With optPBE-vdW, we obtain for Sn3Ge3S2Te4 in Cm a formation enthalpy of -0.27 eV per atom. With PBEsol+SOC, we obtain for Cr2InGaO6 in Pm a DOS within ~0.2 eV of E_F of 0.104 states/eV per atom, a maximum spin magnetic moment on a single atom of 2.875 μ_B and a maximum absolute local orbital moment of 0.031 μ_B. With HSE, we obtain for CaMgAu2 in P4/mmm (+2.4% [100]/[001] shear strain) (remark: without LO-TO splitting) a top zone-centre optical mode of 232 1/cm. Calculations on rhombohedral selenium in R-3 with DD-PBE0 yield a theoretical band gap of 2.32 eV. In the lab, it shows a band gap of 1.9 eV (rhombohedral (Se6 rings)). Calculations on Sc6TaVO2 in Fm-3m with HSE12s yield a total magnetic moment per atom of 0.22 μB per atom. Calculations on TaWNi in Ima2 with r²SCAN yield a DOS within ~0.4 eV of E_F of 0.767 states/eV per atom, a Γ-point frequency of the computational cell's topmost phonon branch of 357.0 1/cm and a mixing energy relative to W2Ni and Ta2Ni in the I4/mcm structure of -19.98 meV atom⁻¹. Calculations on Co2SbAsTe2 in P2_1 with PET-MAD-S 1.6 (machine-learned potential) yield a lowest q = 0 optical phonon frequency ν_opt (minus sign if imaginary) of 96.66 1/cm. With PBEsol+DMFT, we obtain for RuPt2Zn in I-4m2 a largest long-lived d-shell local moment in the paramagnetic state of 0.289 μ_B, a largest instantaneous d-shell moment m_inst of 1.562 μ_B and a mass enhancement factor of 1.188. Calculations on DyRh2PtB in P4/mmm with r²SCAN yield a cell volume per atom of 15.0 Å³ per atom. With LDA, we obtain for LuAl2Ga2N5 in R3m a formation enthalpy of -1.27 eV per atom. With HSE, we obtain for ZnS in P3m1 a theoretical minimum direct band gap of 3.427 eV. As measured, ZnS (zincblende, F-43m) has a band gap of 3.8 eV (direct). Calculations on Ni7Ag in Fm-3m with r²SCAN yield a DOS within ~0.2 eV of E_F of 1.175 states/eV per atom, a spin polarization ratio near the Fermi energy of -78.70 % and a maximum spin magnetic moment on a single atom of 0.823 μ_B.